| formula | space group | case | functional | remark | ionization energy [eV] |
|---|---|---|---|---|---|
| Sc₂Ge₂S₅ | No. 164 | freestanding sheet, 1 layer | HSE | - | 6.3 |
| ordered SnS₀.₅Se₀.₅ | No. 26 | freestanding sheet, 3 layers | revTPSS | doubtful | 4.2 |